Formula; Symmetry; Case; Functional; Result
rhombohedral BTO; -; Zn_i; r²SCAN; "nearest-neighbour Zn–O distance, charge state +2 1.96 Å; nearest-neighbour Zn–O distance, charge state +1 1.96 Å"
α-TeO2; P41212; interstitial Zn; r²SCAN; nearest-neighbour Zn–O distance, charge state -2 1.93 Å